Task: estimate the r²SCAN+U result for Sr$_{3}$Mn$_{2}$HfO$_{9}$ (P-3m1).
Answer: Mn-site μ$_{spin}$ magnitude (incl. SOC) 2.53 μB

Q: What does r²SCAN+U+rVV10 give for CsTl$_{2}$VCl$_{6}$ (R-3)?
A: The V-site μ$_{spin}$ magnitude (incl. SOC) is 1.76 μB and the spin contribution to the total magnetic moment with SOC is 2.00 μB per formula unit.

Task: estimate the r²SCAN+U result for RaNiOsO$_{6}$ (P312).
Answer: Ni-site μ$_{spin}$ magnitude (incl. SOC) 1.63 μB

Task: estimate the DFT-r2SCAN result for Ag6UF12 (R-3).
Answer: U-site μ$_{spin}$ magnitude (incl. SOC) 0.82 μB and spin contribution to the total magnetic moment with SOC 1.90 μB per formula unit

Q: What does DFT-r2SCAN give for ZrTa$_{3}$Fe$_{8}$ (R3m)?
A: The Zr-site μ$_{spin}$ magnitude (incl. SOC) is 0.48 μB, the Fe-site μ$_{spin}$ magnitude (incl. SOC) is 2.41 μB and the spin contribution to the total magnetic moment with SOC is 15.89 μB per formula unit.

Q: What does r²SCAN+rVV10 give for K2Pd2USe4 (C2/m, #12)?
A: The U-site μ$_{spin}$ magnitude (incl. SOC) is 1.40 μB.

Q: What does r²SCAN+U give for FeW$_{3}$(PO$_{4}$)$_{6}$ (P1)?
A: The Fe-site μ$_{spin}$ magnitude (incl. SOC) is 4.10 μB, the W-site μ$_{spin}$ magnitude (incl. SOC) is 0.42 μB and the spin contribution to the total magnetic moment with SOC is 2.12 μB per formula unit.

Q: What does DFT-r2SCAN give for Ti$_{4}$TaMo (C2/m)?
A: The Ti-site μ$_{spin}$ magnitude (incl. SOC) is 0.20 μB.

Q: What does DFT-r2SCAN give for FePt$_{3}$Zn (C2/c)?
A: The Fe-site μ$_{spin}$ magnitude (incl. SOC) is 3.38 μB, the Pt-site μ$_{spin}$ magnitude (incl. SOC) is 0.22 μB and the spin contribution to the total magnetic moment with SOC is 3.90 μB per formula unit.

Q: What does DFT-r2SCAN give for CeNiSn$_{3}$ (Cmmm)?
A: The Ce-site μ$_{spin}$ magnitude (incl. SOC) is 1.02 μB.

Q: What does r²SCAN+U give for Tl$_{4}$CaMn$_{3}$F$_{12}$ (Im-3m)?
A: The Mn-site μ$_{spin}$ magnitude (incl. SOC) is 4.22 μB.

Q: What does r²SCAN+rVV10 give for TlAgTcBr$_{6}$ (P312)?
A: The Tc-site μ$_{spin}$ magnitude (incl. SOC) is 2.14 μB.

Task: estimate the r²SCAN+rVV10 result for BaUP$_{2}$S$_{8}$ (P4$_{2}$/mbc).
Answer: U-site μ$_{spin}$ magnitude (incl. SOC) 1.79 μB and spin contribution to the total magnetic moment with SOC 1.88 μB per formula unit

Q: What does r²SCAN+U give for CsSn$_{2}$VF$_{8}$ (P-1)?
A: The V-site μ$_{spin}$ magnitude (incl. SOC) is 1.54 μB and the spin contribution to the total magnetic moment with SOC is 2.00 μB per formula unit.

Task: estimate the r²SCAN+rVV10 result for Tl$_{3}$Mn$_{2}$PuSe$_{6}$ (C2/m).
Answer: Mn-site μ$_{spin}$ magnitude (incl. SOC) 4.16 μB, Pu-site μ$_{spin}$ magnitude (incl. SOC) 4.21 μB and spin contribution to the total magnetic moment with SOC 12.87 μB per formula unit

Q: What does DFT-r2SCAN give for IrPd5 (P-6m2)?
A: The Ir-site μ$_{spin}$ magnitude (incl. SOC) is 0.37 μB and the spin contribution to the total magnetic moment with SOC is 1.85 μB per formula unit.

Task: estimate the r²SCAN+U result for Gd$_{6}$NpO$_{12}$ (R-3).
Answer: Gd-site μ$_{spin}$ magnitude (incl. SOC) 6.81 μB, Np-site μ$_{spin}$ magnitude (incl. SOC) 0.98 μB and spin contribution to the total magnetic moment with SOC 0.94 μB per formula unit

Q: What does r²SCAN+rVV10 give for NaTl2US4 (P2/m, #10)?
A: The U-site μ$_{spin}$ magnitude (incl. SOC) is 1.08 μB.

Q: What does DFT-r2SCAN give for PdHfF6 (R-3)?
A: The Pd-site μ$_{spin}$ magnitude (incl. SOC) is 1.46 μB.

Q: What does DFT-r2SCAN give for MnAuZn (P-62m)?
A: The Mn-site μ$_{spin}$ magnitude (incl. SOC) is 4.10 μB and the spin contribution to the total magnetic moment with SOC is 4.09 μB per formula unit.

Task: estimate the DFT-r2SCAN result for Nb$_{2}$NiPt$_{9}$ (P4/mmm).
Answer: Ni-site μ$_{spin}$ magnitude (incl. SOC) 1.07 μB

Task: estimate the DFT-r2SCAN result for Ti$_{6}$TaZn$_{5}$ (Immm).
Answer: Ta-site μ$_{spin}$ magnitude (incl. SOC) 0.18 μB

Task: estimate the DFT-r2SCAN result for Sr2AlOsO6 (Fm-3m).
Answer: Os-site μ$_{spin}$ magnitude (incl. SOC) 1.24 μB

Q: What does r²SCAN+U give for Cu$_{2}$NiIrO$_{6}$ (R3)?
A: The Ni-site μ$_{spin}$ magnitude (incl. SOC) is 1.63 μB, the Ir-site μ$_{spin}$ magnitude (incl. SOC) is 0.46 μB and the spin contribution to the total magnetic moment with SOC is 1.20 μB per formula unit.

Task: estimate the DFT-r2SCAN result for TiNi$_{2}$Ir (P4/mmm).
Answer: Ni-site μ$_{spin}$ magnitude (incl. SOC) 0.35 μB and spin contribution to the total magnetic moment with SOC 0.60 μB per formula unit

Task: estimate the r²SCAN+U+rVV10 result for NaMnI$_{4}$ (C2/m).
Answer: Mn-site μ$_{spin}$ magnitude (incl. SOC) 4.39 μB and spin contribution to the total magnetic moment with SOC 4.15 μB per formula unit

Task: estimate the DFT-r2SCAN result for Li2PaPuO6 (R-3).
Answer: Pu-site μ$_{spin}$ magnitude (incl. SOC) 2.56 μB and spin contribution to the total magnetic moment with SOC 2.84 μB per formula unit

Task: estimate the DFT-r2SCAN result for FeSbTe (P2$_{1}$/c).
Answer: Fe-site μ$_{spin}$ magnitude (incl. SOC) 1.52 μB

Task: estimate the r²SCAN+U result for Sr$_{2}$CoPoO$_{6}$ (P2$_{1}$/c).
Answer: Co-site μ$_{spin}$ magnitude (incl. SOC) 2.56 μB

Q: What does r²SCAN+rVV10 give for NaCuPuTeSe$_{2}$ (P2$_{1}$/m)?
A: The Pu-site μ$_{spin}$ magnitude (incl. SOC) is 4.21 μB and the spin contribution to the total magnetic moment with SOC is 4.13 μB per formula unit.

Q: What does r²SCAN+U+rVV10 give for MnB$_{2}$I$_{8}$ (C2/m)?
A: The Mn-site μ$_{spin}$ magnitude (incl. SOC) is 4.58 μB.

Task: estimate the r²SCAN+U result for BaGaWO$_{5}$ (C2/c).
Answer: W-site μ$_{spin}$ magnitude (incl. SOC) 0.44 μB